Computed values

r2SCAN+D3(BJ) predicts that ZrNb2ReS8 (P3m1) (biaxially strained by +1.6% in the (0001) plane) has a magnetic moment per atom of 0.13 μ_B/atom. DFT (PBEsol) gives Hf2V2CN3 (Pmm2) a magnetic moment per atom of 0.04 μ_B/atom. r2SCAN meta-GGA predicts that VPd2Zn (Fmmm) has a magnetic moment per atom of 0.00 μ_B/atom. TM predicts that CoPt8 (I4/mmm) (biaxially strained by +0.75% in the (001) plane) has a magnetic moment per atom of 0.40 μ_B/atom. HSE06 hybrid DFT predicts that ZnNi2AuN (P4/mmm) (at the lattice parameters of MgNi2AuN) has a magnetic moment per atom of 0.15 μ_B/atom. rMS-RPBEl gives FeMg2 (Cmcm) a magnetic moment per atom of 0.81 μ_B/atom. DFT (PBEsol) predicts that CaGd2InS (P4/mmm) (remark: not the ground state) has a magnetic moment per atom of 2.85 μ_B/atom. DFT (PBEsol) predicts that LaMnSbO6 (P312) (-3% biaxial strain in the (10-10) plane) has a magnetic moment per atom of 0.33 μ_B/atom.